Calculated properties

pristine Ru(0001), reaction HfCl4 → HfCl3* + Cl* at a full inhibitor layer of butylamine (bound by BuNH2 → C4H10N* + ½ H2; 2.5 per nm²), surface cell area 1.57 nm² by r2SCAN+rVV10 (remark: the inhibitors move aside, over an unknown barrier) -> Bader charge of the reacting Ru atom at the transition state -0.10 e, Bader charge of the reacting Hf atom at the transition state 2.12 e, Bader charge of the reacting Cl atom at the transition state -0.56 e